First-principles data

Compound & Symmetry & System & Functional & Remark & Result \\
\hline
methylated amorphous SiO2 with 2.8 Si-CH3/nm² and 1.4 OH/nm² (model of SiOCH) & - & reaction C3H9Si* + H2 → C3H10Si + H* at a full inhibitor layer of (dimethylamino)trimethylsilane (bound by SiMe3(NMe2) + H* → SiC3H9* + C2H7N; 0.7 per nm²), 1.45 nm² cell, gas at 10 Pa & transition-state theory on r2SCAN+rVV10 & this method missed its lab check on layers' densities and losses; one patch of a glass that a learned potential made; the slab may have a lower form & activation energy of the reaction from the adsorbed state, from the local Arrhenius slope at 250 °C 2.55 eV; log10 of the forward prefactor in s⁻¹ at 250 °C, with the adsorbed state as the initial state 8.9; log10[k(250 °C)/s⁻¹] for the adsorbed precursor state reacting -15.7; common logarithm of the rate coefficient for the reverse process (per second) at 250 °C -2.9; −kB d ln k_des/d(1/T) of the gaseous product at 250 °C 0.35 eV; log10(A_des / s⁻¹) for the gaseous product at 250 °C 15.7 \\
CaNiIn4 & Cmcm, orthorhombic & r2SCAN structure, axes a < c < b & LAK & - & ballistic conductance per unit area across the (111) plane 0.519 ×10¹⁵ S/m² \\
bare Cu(111) & - & C atom (bonded to 3 H and C; one of 2 alike) of intact adsorbed acetone, coverage 1.14 per nm² & r2SCAN+rVV10 & - & smallest bonded C–H distance 1.09 Å; maximum C–H bond length 1.10 Å; r(C-C) 1.49 Å; height h above the top non-H atom of the adsorbate-free slab 3.1 Å \\
Sm-doped polar orthorhombic ZrO2 (Pca2₁) with Sm on 6.25% of cation sites and charge-compensating vacancies on 1.56% of O sites & - & stress-free, one quasi-random Zr30Sm2O63 cell & DFT-r2SCAN & not checked against measurements & a lattice parameter 5.307 Å; b lattice parameter 5.094 Å; cell length c 5.133 Å \\
single gas-phase pair of neutral Br and Rb atoms & - & lowest electronic state found, relative to the separate atoms & scalar-relativistic r2SCAN & not checked against measurements & interaction energy ΔE_int at 2.2 Å -0.982 eV; interaction energy ΔE_int at 2.4 Å -2.800 eV \\
gaseous AuCl(N2) & - & name: chloro(dinitrogen)gold & binary-encounter-Bethe (BEB) theory on Hartree-Fock orbitals with an ωB97M-V threshold & not checked against measurements; Hartree-Fock's electronic state may differ from DFT's & σ_max (total electron-impact ionization) 11.4 Å²; electron kinetic energy at the ionisation cross-section peak (E_peak) 80 eV \\
atomistic model 2 of the all-amorphous SiO2-on-InGaZnO4 stack & - & Si atom (bonded to 4 O at 1.59 to 1.63 Å; 6.2 Å into the amorphous SiO2 from the interface) in a stack & DFT-HSE06 & one small model of the interface & IAO partial charge on Si in the ground state 1.84 e \\
the coincidence interface of Cu(111) with Al-terminated wurtzite AlN(0001) & - & matched at 13:9 surface cells, rotated by 13.9°, AlN strained by -2.2% and -2.2% & DFT-r2SCAN & not checked against measurements; an idealized interface & work of separation for cleavage within the Cu, with its interfacial layer left attached 2.78 J/m2 \\
bond scission of adsorbed CCHC(C)O that gives CCC(C)O* and H* on molybdenum (110) & - & - & harmonic transition-state theory on RPBE//rev-vdW-DF2 & - & log10(k1/s⁻¹), forward step, T = 200 °C 2.2; log10(k1/s⁻¹), forward step, T = 300 °C 4.1; log10(k1/s⁻¹), forward step, T = 400 °C 5.5; log10 of the reverse rate coefficient in s⁻¹ per surface site at 300 °C, for unit coverages of the reacting species 5.4 \\
C on Si's site near the interface of SiO2 on 4H-SiC(1-100) & - & 5.5 Å into the 4H-SiC from interface 1, at a site bonded to 4 C & DFT-HSE06 & one site in one model; shallow levels aren't counted & thermodynamically stable charge state over the entire 4H-SiC band gap 0.00 e \\
anatase (TiO2) & - & H interstitial defect, charge +1, atom: O with 1 H at 0.98 Å and 3 Ti at 2.09 to 2.18 Å, 1.0 Å from the defect & HSE06 ΔSCF on r2SCAN geometries & such values missed their lab check; r2SCAN's shift here is over 25% off that measured for like bonds & change in oxygen 1s binding energy from its perfect-crystal value 1.90 eV \\
pristine (0001) facet of α-phase Al2O3 & - & C atom (bonded to 3 H and C; one of 8 alike) of intact adsorbed Ti(OiPr)4, coverage 0.73 per nm² & HSE06 ΔSCF on r2SCAN+rVV10 geometries & not checked against measurements & core-level C 1s binding-energy shift (relative to C bonded to 3 H and C in gaseous Ti(OiPr)4) -0.15 eV \\
CH3NH2 adsorbed on Co/Si-terminated CoSi2(110) & - & - & RPBE//rev-vdW-DF2 & the same calculation in rev-vdW-DF2 missed its lab check on binding energies & adsorption Gibbs free energy ΔG_ads(T, p) at T = 200 °C and p = 10 Pa, harmonic approximation 0.63 eV; adsorption Gibbs free energy ΔG_ads(T, p) at T = 300 °C and p = 10 Pa, harmonic approximation 0.87 eV; adsorption Gibbs free energy ΔG_ads(T, p) at T = 400 °C and p = 10 Pa, harmonic approximation 1.12 eV \\
rhombohedral YOF & R-3m & H on O's site, in the growth that favours it most, with chemical potentials relative to the elements of -1.21 eV for H and -6.61 eV for O & r2SCAN with HSE06 band edges & not checked against measurements & formation energy in the +1 charge state with the Fermi level at the valence band maximum -4.58 eV; formation energy in the 0 charge state with the Fermi level at the valence band maximum 1.14 eV; formation energy in the -1 charge state with the Fermi level at the valence band maximum 6.64 eV; defect formation enthalpy with the Fermi energy at midgap -1.26 eV \\
In2O3 with an amorphous structure & - & O atom (bonded to 4 In; 2.69 Å from the defect) at an O vacancy (charge +2; the missing O was bonded to 4 In; nearest metals In at 2.2 Å, In at 2.4 Å, In at 2.4 Å, In at 2.7 Å and In at 4.0 Å) & DFT-r2SCAN & such values missed their lab check; a learned potential made the glass & ¹⁷O quadrupolar coupling constant C_Q 3.53 MHz; asymmetry parameter η of the electric field gradient tensor 0.30 \\
CH3CHCH2/CoSi(100) adsorption system (Co/Si-terminated, precovered with 15.4 Si atoms nm⁻²) & - & 1.17 nm² cell & RPBE//rev-vdW-DF2 & the same calculation in rev-vdW-DF2 missed its lab check on clean surfaces; the surface itself rearranges & adsorption energy E_ads (negative = bound) -0.95 eV; shift in adsorption energy vs. the clean surface (positive if weaker) -0.47 eV \\